DFT results

formula  symmetry  case  theory  result
rubidium hexachlorotechnetate  Fm-3m  neutral rubidium vacancy defect (Vac_Rb), 36-atom cell  DFT-r2SCAN  density of states within about 0.4 eV of the Fermi level 0.885 states/eV per atom
Au2CuSn3  P312  neutral tin self-interstitial (Sn_i), 36-atom cell  r²SCAN+SOC  density of states within about 0.4 eV of the Fermi level 0.341 states/eV per atom
La6Pd13Zn4  Im-3m  indium-on-palladium substitution (In_Pd) (6-fold site), 1 in 26  DFT-HSE06  density of states within about 0.4 eV of the Fermi level 0.295 states/eV per atom
nickel monoboride  Cmcm  -  SOGGA  density of states within about 0.4 eV of the Fermi level 0.303 states/eV per atom
C54-titanium disilicide  -  -  r²SCAN-L  density of states within about 0.4 eV of the Fermi level 0.369 states/eV per atom
CaMg14Zr  P4/mmm  neutral zirconium-on-magnesium antisite defect (Zr_Mg) (site 1 of 5), 32-atom cell  r²SCAN-L  density of states within about 0.4 eV of the Fermi level 0.620 states/eV per atom
La2Co2GeSi  P4mm  neutral germanium self-interstitial (Ge_i), 24-atom cell  DFT-PBEsol  density of states within about 0.4 eV of the Fermi level 0.770 states/eV per atom; spin polarisation near the Fermi level 3.60 %; net spin moment of the cell 2.417 μB; largest spin moment on one atom 0.555 μB
La2Cr2CSi2  I4/mmm  -  DFT-HSE06  density of states within about 0.4 eV of the Fermi level 0.391 states/eV per atom